Calculated properties

Task: estimate the r²SCAN result for an O atom (bonded to 3 In and 1 Ga at 1.97 to 2.20 Å) in low-density non-crystalline InGaZnO<sub>4</sub> (mass density 5.24 g/cm³) (defect-free quenched configuration #1) (remark: such values missed their lab check; a learned potential made the glass).
Answer: ¹⁷O quadrupolar coupling constant C_Q -3.14 MHz and electric-field-gradient (EFG) asymmetry η 0.42